Computed values

Crystal  Case  Theory  Remark  ¹⁷O QCC (C_Q) [MHz]
amorphous InGaZnO4  O atom (bonded to 2 In and 2 Zn; 3.17 Å from the defect) at an O vacancy holding two H (charge 0; as two H on metals; the missing O was bonded to 3 In and 1 Zn; nearest metals Zn at 1.9 Å, In at 2.2 Å, In at 2.2 Å, In at 2.3 Å and Zn at 3.0 Å)  LAK on r²SCAN geometries  such values missed their lab check; a learned potential made the glass  -2.56